DFT results

With PBEsol on HSE06 geometries, we obtain for Y on Ge's site in rutile GeO2 (P42/mnm) (charge 0, spin 1/2, about Cs symmetry, nucleus: Ge with 6 O at 1.83 to 1.96 Å, 1.96 Å from the atom with the most spin) a nuclear quadrupole coupling constant CQ of ⁷³Ge of 12.5 MHz and a net unpaired spin inside the atomic Voronoi polyhedron of -0.005 electrons.